Simulation summary

formula & space group & case & functional & remark & result \\
\hline
alpha-alumina & R$\bar{3}$c & substitutional Ca on the Al site paired with substitutional N on the O site, minimum-energy configuration at every charge state & HSE06 & not checked against measurements & change in formation energy at a hydrostatic volume change of -1.5% (charge 0) 354 meV; change in formation energy at a hydrostatic volume change of +1.5% (charge 0) -353 meV; change in formation energy at -2% biaxial strain in the (001) plane (charge 0) 707 meV; change in formation energy at +2% biaxial strain in the (001) plane (charge 0) -732 meV; change in formation energy at -1% strain under uniaxial stress along [100] in the most favourable orientation (charge 0) 72 meV; change in formation energy at +1% strain under uniaxial stress along [100] in the most favourable orientation (charge 0) -202 meV \\
gallium arsenide (GaAs) & - & substitutional N on the As site paired with the Ga vacancy, minimum-energy configuration at every charge state & HSE06 & - & change in formation energy at a hydrostatic volume change of -1.5% (charge -3, Fermi level at the valence band top) -229 meV; change in formation energy at a hydrostatic volume change of +1.5% (charge -3, Fermi level at the valence band top) 202 meV; change in formation energy at -2% biaxial strain in the (001) plane in the most favourable orientation (charge -3, Fermi level at the valence band top) -632 meV; change in formation energy at +2% biaxial strain in the (001) plane in the most favourable orientation (charge -3, Fermi level at the valence band top) -140 meV; change in formation energy at -1% strain under uniaxial stress along [110] in the most favourable orientation (charge -3, Fermi level at the valence band top) -293 meV; change in formation energy at +1% strain under uniaxial stress along [110] in the most favourable orientation (charge -3, Fermi level at the valence band top) -56 meV \\
rutile tin dioxide & - & substitutional Ga on the Sn site paired with substitutional Nb on the Sn site, minimum-energy configuration at every charge state & HSE06 & the supercell may bias an open shell's anisotropy; not checked against measurements & change in formation energy at a hydrostatic volume change of -1.5% (charge +1, Fermi level at the valence band top) -102 meV; change in formation energy at a hydrostatic volume change of +1.5% (charge +1, Fermi level at the valence band top) 89 meV; change in formation energy at -2% biaxial strain in the (001) plane (charge +1, Fermi level at the valence band top) -139 meV; change in formation energy at +2% biaxial strain in the (001) plane (charge +1, Fermi level at the valence band top) 80 meV; change in formation energy at -1% strain under uniaxial stress along [100] (charge +1, Fermi level at the valence band top) -15 meV; change in formation energy at +1% strain under uniaxial stress along [100] (charge +1, Fermi level at the valence band top) 9 meV \\
zircon-type hafnium silicate & - & Si-on-Hf antisite defect paired with a Si-on-Hf antisite defect, minimum-energy configuration at every charge state & HSE06 & not checked against measurements & change in formation energy at a hydrostatic volume change of -1.5% (charge -2, Fermi level at the valence band top) 236 meV; change in formation energy at a hydrostatic volume change of +1.5% (charge -2, Fermi level at the valence band top) -273 meV; change in formation energy at -2% biaxial strain in the (001) plane (charge -2, Fermi level at the valence band top) 179 meV; change in formation energy at +2% biaxial strain in the (001) plane (charge -2, Fermi level at the valence band top) -413 meV; change in formation energy at -1% strain under uniaxial stress along [100] in the most favourable orientation (charge -2, Fermi level at the valence band top) 48 meV; change in formation energy at +1% strain under uniaxial stress along [100] in the most favourable orientation (charge -2, Fermi level at the valence band top) -95 meV \\
cubic diamond (carbon) & - & B on a lattice site paired with Sn on a lattice site, minimum-energy configuration at every charge state & HSE06 & - & change in formation energy at a hydrostatic volume change of -1.5% (charge 0) 770 meV; change in formation energy at a hydrostatic volume change of +1.5% (charge 0) -753 meV; change in formation energy at -2% biaxial strain in the (001) plane in the most favourable orientation (charge 0) 1796 meV; change in formation energy at +2% biaxial strain in the (001) plane in the most favourable orientation (charge 0) -1774 meV; change in formation energy at -1% strain under uniaxial stress along [110] in the most favourable orientation (charge 0) 393 meV; change in formation energy at +1% strain under uniaxial stress along [110] in the most favourable orientation (charge 0) -484 meV \\
alpha-quartz silica & - & substitutional C on the O site paired with substitutional Ga on the Si site, minimum-energy configuration at every charge state & HSE06 & the supercell may bias an open shell's anisotropy; not checked against measurements & change in formation energy at a hydrostatic volume change of -1.5% (charge -1, Fermi level at the valence band top) 69 meV; change in formation energy at a hydrostatic volume change of +1.5% (charge -1, Fermi level at the valence band top) -68 meV; change in formation energy at -2% biaxial strain in the (001) plane (charge -1, Fermi level at the valence band top) 182 meV; change in formation energy at +2% biaxial strain in the (001) plane (charge -1, Fermi level at the valence band top) -192 meV; change in formation energy at -1% strain under uniaxial stress along [100] in the most favourable orientation (charge -1, Fermi level at the valence band top) 8 meV; change in formation energy at +1% strain under uniaxial stress along [100] in the most favourable orientation (charge -1, Fermi level at the valence band top) -98 meV \\
indium phosphide (InP) & - & substitutional Cd on the In site, minimum-energy configuration at every charge state & HSE06 & - & change in formation energy at a hydrostatic volume change of -1.5% (charge -1, Fermi level at the valence band top) -2 meV; change in formation energy at a hydrostatic volume change of +1.5% (charge -1, Fermi level at the valence band top) 1 meV; change in formation energy at -2% biaxial strain in the (001) plane (charge -1, Fermi level at the valence band top) -81 meV; change in formation energy at +2% biaxial strain in the (001) plane (charge -1, Fermi level at the valence band top) -130 meV; change in formation energy at -1% strain under uniaxial stress along [110] (charge -1, Fermi level at the valence band top) -52 meV; change in formation energy at +1% strain under uniaxial stress along [110] (charge -1, Fermi level at the valence band top) -32 meV \\
monoclinic hafnium oxide & P2$_{1}$/c & Rh interstitial, minimum-energy configuration at every charge state & HSE06 & not checked against measurements & change in formation energy at a hydrostatic volume change of -1.5% (charge +1, Fermi level at the valence band top) 187 meV; change in formation energy at a hydrostatic volume change of +1.5% (charge +1, Fermi level at the valence band top) -189 meV; change in formation energy at -2% biaxial strain in the (001) plane (charge +1, Fermi level at the valence band top) 457 meV; change in formation energy at +2% biaxial strain in the (001) plane (charge +1, Fermi level at the valence band top) -416 meV; change in formation energy at -1% strain under uniaxial stress along [100] (charge +1, Fermi level at the valence band top) 122 meV; change in formation energy at +1% strain under uniaxial stress along [100] (charge +1, Fermi level at the valence band top) -121 meV \\
ordered Hf$_{0.5}$Zr$_{0.5}$O$_{2}$ & Pc & substitutional La on the Hf site paired with substitutional Ta on the Hf site, alloy with ordered site occupancies, energetically preferred defect structure taken separately for each charge & HSE06 & not checked against measurements & change in formation energy at a hydrostatic volume change of -1.5% (charge 0) 215 meV; change in formation energy at a hydrostatic volume change of +1.5% (charge 0) -215 meV; change in formation energy at -2% biaxial strain in the (001) plane (charge 0) 391 meV; change in formation energy at +2% biaxial strain in the (001) plane (charge 0) -415 meV; change in formation energy at -1% strain under uniaxial stress along [100] (charge 0) 60 meV; change in formation energy at +1% strain under uniaxial stress along [100] (charge 0) -64 meV \\
cubic yttrium oxide & - & substitutional Al on the Y site paired with an O self-interstitial, minimum-energy configuration at every charge state & HSE06 & not checked against measurements & change in formation energy at a hydrostatic volume change of -1.5% (charge -2, Fermi level at the valence band top) 93 meV; change in formation energy at a hydrostatic volume change of +1.5% (charge -2, Fermi level at the valence band top) -98 meV; change in formation energy at -2% biaxial strain in the (001) plane in the most favourable orientation (charge -2, Fermi level at the valence band top) 28 meV; change in formation energy at +2% biaxial strain in the (001) plane in the most favourable orientation (charge -2, Fermi level at the valence band top) -282 meV; change in formation energy at -1% strain under uniaxial stress along [110] in the most favourable orientation (charge -2, Fermi level at the valence band top) -56 meV; change in formation energy at +1% strain under uniaxial stress along [110] in the most favourable orientation (charge -2, Fermi level at the valence band top) -114 meV \\
silicon (Si) & - & Au on a lattice site paired with a Na interstitial, minimum-energy configuration at every charge state & HSE06 & the spin is unsure & change in formation energy at a hydrostatic volume change of -1.5% (charge 0) 148 meV; change in formation energy at a hydrostatic volume change of +1.5% (charge 0) -145 meV; change in formation energy at -2% biaxial strain in the (001) plane in the most favourable orientation (charge 0) 70 meV; change in formation energy at +2% biaxial strain in the (001) plane in the most favourable orientation (charge 0) -552 meV; change in formation energy at -1% strain under uniaxial stress along [110] in the most favourable orientation (charge 0) 4 meV; change in formation energy at +1% strain under uniaxial stress along [110] in the most favourable orientation (charge 0) -138 meV \\
4H-SiC & P63mc & Mg on Si's site next to Ti on Si's site, in its lowest form at each charge & HSE06 & the spin is unsure; not checked against measurements & change in formation energy at a hydrostatic volume change of -1.5% (charge 0) 280 meV; change in formation energy at a hydrostatic volume change of +1.5% (charge 0) -277 meV; change in formation energy at -2% biaxial strain in the (001) plane (charge 0) 605 meV; change in formation energy at +2% biaxial strain in the (001) plane (charge 0) -772 meV; change in formation energy at -1% strain under uniaxial stress along [100] in the most favourable orientation (charge 0) 105 meV; change in formation energy at +1% strain under uniaxial stress along [100] in the most favourable orientation (charge 0) -188 meV \\
hexagonal lanthanum oxide & - & substitutional Al on the La site paired with substitutional Ge on the La site, minimum-energy configuration at every charge state & HSE06 & depends on the cell's size; not checked against measurements & change in formation energy at a hydrostatic volume change of -1.5% (charge -3, Fermi level at the valence band top) 103 meV; change in formation energy at a hydrostatic volume change of +1.5% (charge -3, Fermi level at the valence band top) -139 meV; change in formation energy at -2% biaxial strain in the (001) plane (charge -3, Fermi level at the valence band top) -45 meV; change in formation energy at +2% biaxial strain in the (001) plane (charge -3, Fermi level at the valence band top) -583 meV; change in formation energy at -1% strain under uniaxial stress along [100] in the most favourable orientation (charge -3, Fermi level at the valence band top) -148 meV; change in formation energy at +1% strain under uniaxial stress along [100] in the most favourable orientation (charge -3, Fermi level at the valence band top) -154 meV \\
gallium phosphide (GaP) & - & substitutional Te on the P site paired with the Ga vacancy, minimum-energy configuration at every charge state & HSE06 & not checked against measurements & change in formation energy at a hydrostatic volume change of -1.5% (charge -1, Fermi level at the valence band top) 0 meV; change in formation energy at a hydrostatic volume change of +1.5% (charge -1, Fermi level at the valence band top) -16 meV; change in formation energy at +2% biaxial strain in the (001) plane in the most favourable orientation (charge -1, Fermi level at the valence band top) -200 meV; change in formation energy at -1% strain under uniaxial stress along [110] in the most favourable orientation (charge -1, Fermi level at the valence band top) -95 meV; change in formation energy at +1% strain under uniaxial stress along [110] in the most favourable orientation (charge -1, Fermi level at the valence band top) -72 meV \\
aluminum nitride (AlN) & - & substitutional Hf on the Al site paired with a H interstitial, minimum-energy configuration at every charge state & HSE06 & the pair may not be bound; not checked against measurements & change in formation energy at a hydrostatic volume change of -1.5% (charge +2, Fermi level at the valence band top) 203 meV; change in formation energy at a hydrostatic volume change of +1.5% (charge +2, Fermi level at the valence band top) -197 meV; change in formation energy at -2% biaxial strain in the (001) plane (charge +2, Fermi level at the valence band top) 146 meV; change in formation energy at +2% biaxial strain in the (001) plane (charge +2, Fermi level at the valence band top) -147 meV; change in formation energy at -1% strain under uniaxial stress along [100] in the most favourable orientation (charge +2, Fermi level at the valence band top) 13 meV; change in formation energy at +1% strain under uniaxial stress along [100] in the most favourable orientation (charge +2, Fermi level at the valence band top) -27 meV \\